Calculated properties

Mn₃Hf₂Si (space group C2/m)
functional: r2SCAN meta-GGA
volume dependence of the magnetic moment, ∂ln m/∂ln V: 2.28
bulk modulus: 111 GPa

Sr3CaMn2FeO10 (space group I4mm)
functional: r2SCAN+U
volume dependence of the magnetic moment, ∂ln m/∂ln V: 0.42
bulk modulus: 154 GPa

K₅C₃N₆ (space group Im3̄m)
functional: r2SCAN meta-GGA
volume dependence of the magnetic moment, ∂ln m/∂ln V: 0.07
bulk modulus: 34.5 GPa

V12GaSi3 (space group Pmmm)
functional: r2SCAN meta-GGA
volume dependence of the magnetic moment, ∂ln m/∂ln V: 0.75
bulk modulus: 199 GPa

Ru₃CoSc₄ (space group I4/mmm)
functional: r2SCAN meta-GGA
volume dependence of the magnetic moment, ∂ln m/∂ln V: 2.49
bulk modulus: 131 GPa

Cu₂Pd₆Ni (space group Fmmm)
functional: r2SCAN meta-GGA
volume dependence of the magnetic moment, ∂ln m/∂ln V: 0.23
bulk modulus: 177 GPa

MnMgLaGe₂ (space group I4̄m2)
functional: r2SCAN meta-GGA
volume dependence of the magnetic moment, ∂ln m/∂ln V: 0.47
bulk modulus: 72.4 GPa

Ca5Ga2N4 (space group Cmce)
functional: r2SCAN meta-GGA
volume dependence of the magnetic moment, ∂ln m/∂ln V: 0.60
bulk modulus: 74.8 GPa